Computed values

a-InGaZnO4 obtained at a quenching rate of 3 K ps⁻¹, O atom (bonded to 2 In and 2 Zn; 2.86 Å from the defect) at an O vacancy holding one H (charge -1; as H on metal; the missing O was bonded to 2 In, 1 Ga and 1 Zn; nearest metals In at 1.3 Å, In at 2.1 Å, Ga at 2.3 Å, Zn at 2.7 Å and Ga at 3.4 Å) | HSE06 on r²SCAN geometries (remark: such values missed their lab check; a learned potential made the glass; metals trap two of the electrons, and in HSE06 such forms are almost never as stable as charge +1) | quadrupole coupling C_Q of ¹⁷O 3.31 MHz